the fcc Ir(111) / 7 atomic planes of N-terminated rock-salt TaN(111) / fcc Ir(111) junction, listed from the bottom up, matched at 4:3:4 surface cells, strained by up to 0.7%, each crystal's close-packed rows turned from the last one's by 30° then 30°, the two leads twinned | RPBE (remark: the same calculation in r2SCAN missed its lab check; an idealized interface; a lower structure may exist) | work of adhesion (between the TaN and the upper Ir): 0.62 J/m²
fcc Rh(111) / 4 atomic planes of CsCl-type RuAl(110) / fcc Rh(111) junction, bottom/middle/top, coincidence cell of 10:5:10 surface cells, strained by ≤ 3.2%, parallel close-packed rows, top and bottom leads aligned | RPBE (remark: the same calculation in r2SCAN missed its lab check; an idealized interface) | work of adhesion (between the RuAl and the upper Rh): 3.71 J/m²
coincidence interface of Ir(111) with TiN(001), coincidence-site match of 16:11 surface cells, θ = 4.3°, TiN strain 3.6%, 0.3% | r²SCAN (remark: this method missed its lab check; an idealized interface; the partner is strained, as a thick film wouldn't be; a lower structure may exist) | work of adhesion: 2.15 J/m²
Ta(110)–Ir(111) contact (bcc Ta, fcc Ir), written bottom/top, 5:6 surface unit cells matched, mismatch strain up to 0.6%, each crystal twisted by 19° from the previous one (close-packed rows) | RPBE (remark: the same calculation in r2SCAN missed its lab check; an idealized interface) | work of adhesion (between the lower Ta and the upper Ir): 4.86 J/m²
hcp Ti(0001) interlayer of 2 atomic planes between fcc Cu(111) leads, stacking sequence from the bottom, 4:3:4 surface-cell match, coherency strain at most 0.4%, relative azimuthal rotation of close-packed rows between neighbours 30° then 30°, twin relationship between the leads | GGA-PBEsol (remark: the same calculation in r2SCAN missed its lab check; an idealized interface; a lower structure may exist) | work of adhesion (between the Ti and the upper Cu): 3.60 J/m²
hcp Ru(0001) / D513 Ni2Al3(11-20) junction, written bottom/top, 11:2 surface unit cells matched, mismatch strain up to 2.3%, each crystal twisted by 2° from the previous one (close-packed rows) | GGA-PBEsol (remark: the same calculation in r2SCAN missed its lab check; an idealized interface) | work of adhesion (between the lower Ru and the upper Ni2Al3): 4.19 J/m²
contact between the (110) face of body-centered cubic molybdenum and the (0001) face of NbSi2 in the C40 structure, written bottom/top, 11:4 surface unit cells matched, mismatch strain up to 2.4%, each crystal twisted by 11° from the previous one (close-packed rows) | r²SCAN (remark: this method missed its lab check; an idealized interface) | work of adhesion (between the lower Mo and the upper NbSi2): 4.25 J/m²
fcc Cu(111) / D022 Al3V(112) junction, written bottom/top, 19:4 surface unit cells matched, mismatch strain up to 2%, each crystal twisted by 23° from the previous one (close-packed rows) | GGA-PBEsol (remark: the same calculation in r2SCAN missed its lab check; an idealized interface) | work of adhesion (between the lower Cu and the upper Al3V): 2.91 J/m²
fcc Rh(111) / Si-terminated fluorite CoSi2(111) junction, written bottom/top, 13:7 surface unit cells matched, mismatch strain up to 1.3%, each crystal twisted by 5° from the previous one (close-packed rows) | GGA-PBEsol (remark: the same calculation in r2SCAN missed its lab check; an idealized interface) | work of adhesion (between the lower Rh and the upper CoSi2): 4.25 J/m²
bcc W(110) / D513 Ni2Al3(11-20) junction, written bottom/top, 9:2 surface unit cells matched, mismatch strain up to 1.6%, each crystal twisted by 12° from the previous one (close-packed rows) | GGA-PBEsol (remark: the same calculation in r2SCAN missed its lab check; an idealized interface) | work of adhesion (between the lower W and the upper Ni2Al3): 4.09 J/m²
the fcc Ir(111) / 4 atomic planes of rock-salt ZrN(001) / fcc Ir(111) junction, listed from the bottom up, matched at 5:3:5 surface cells, strained by up to 1.8%, each crystal's close-packed rows turned from the last one's by 14° then 14°, the two leads aligned | GGA-PBEsol (remark: the same calculation in r2SCAN missed its lab check; an idealized interface) | work of adhesion (between the ZrN and the upper Ir): 2.66 J/m²
Cu(111) (fcc)/TiSi(010) (FeB-type) contact, stacking listed from the bottom, 12:2 coincidence supercell, up to 0.7% strain, close-packed rows aligned | GGA-PBEsol (remark: the same calculation in r2SCAN missed its lab check; an idealized interface) | work of adhesion (between the lower Cu and the upper TiSi): 2.87 J/m²
HCP Ru (0001)/rock-salt TiN (001) (4 atomic planes)/HCP Ru (0001) stack, lowest layer named first, shared in-plane supercell holding 16:11:16 surface cells, peak strain 2.1%, angle between close-packed rows across the lower interface 4°, across the upper 4° | GGA-PBEsol (remark: the same calculation in r2SCAN missed its lab check; an idealized interface) | work of adhesion (between the TiN and the upper Ru): 2.27 J/m²
hcp Ru(0001) / L12 Al3Zr(111) junction, written bottom/top, 13:3 surface unit cells matched, mismatch strain up to 1.3%, each crystal twisted by 16° from the previous one (close-packed rows) | r²SCAN (remark: this method missed its lab check; an idealized interface) | work of adhesion (between the lower Ru and the upper Al3Zr): 3.75 J/m²
the hcp Ru(0001) / FeB-type TiSi(010) junction, listed from the bottom up, matched at 15:3 surface cells, strained by up to 1.6%, each crystal's close-packed rows turned from the last one's by 8° | r²SCAN (remark: this method missed its lab check; an idealized interface; it has moments that may be an artifact) | work of adhesion (between the lower Ru and the upper TiSi): 4.31 J/m²
the Al-terminated θ-CuAl2(110) / 4 atomic planes of bcc Mo(110) / Al-terminated θ-CuAl2(110) junction, listed from the bottom up, matched at 5:15:5 surface cells, strained by up to 3.6%, each crystal's close-packed rows turned from the last one's by 2° then 2° | GGA-PBEsol (remark: the same calculation in r2SCAN missed its lab check; an idealized interface) | work of adhesion (between the Mo and the upper CuAl2): 3.27 J/m²